Computed values

| crystal | symmetry | case | theory | result |
|---|---|---|---|---|
| Ba₂Pd₃O₅ | Cmmm, no. 65 | at 5 GPa | r2SCAN | lattice constant a 4.057 Å; lattice constant b 20.51 Å; lattice constant c 3.653 Å; density 7.364 g/cm³; mean distance to the nearest neighbour 2.156 Å; shortest distance from O to its first shell of neighbours 2.005 Å |
| Ca₃Mn₂N₄ | C2/m, no. 12 | spins alternating (010) planes | PBEsol | volume 12.8 Å³ per atom |
| MnAl | Pm-3m | +1.5% uniaxial strain along [111], other dimensions held | LDA | magnetic moment 0.89 μB per atom |
| WMoO6 | R3m | -1.5% biaxial strain in the (0001) plane, other dimensions held | r2SCAN | electron effective mass 0.73 electron masses |
| SmAsSe | P4/nmm, no. 129 | -2.4% biaxial strain in the (001) plane | PBEsol | strain normal to the (001) plane 2.274 % |
| Au₃Pd | I4/mmm, no. 139 | on the lattice of Au3Cu | PBEsol+DMFT | largest lasting moment of a d shell in the paramagnet 0.010 μB; largest instantaneous moment of a d shell 0.618 μB; mass enhancement of the quasiparticles 1.012 |
| VRhCoIr | Pmmm, no. 47 | -0.8% biaxial strain in the (001) plane | r2SCAN | lattice constant a 3.578 Å; lattice constant b 3.712 Å; lattice constant c 3.791 Å; density 13.36 g/cm³; mean distance to the nearest neighbour 2.578 Å; shortest distance from Co to its first shell of neighbours 2.578 Å |
| Fr₃RbAu₄ | Pmmm, no. 47 | - | r2SCAN | hole mass (harmonic mean over directions) 0.237 m_e; shear modulus (Hill average) 8.16 GPa; Young's modulus (Hill average) 20.55 GPa; Poisson's ratio (Hill average) 0.260; longitudinal speed of sound in a polycrystal 1.759 km/s |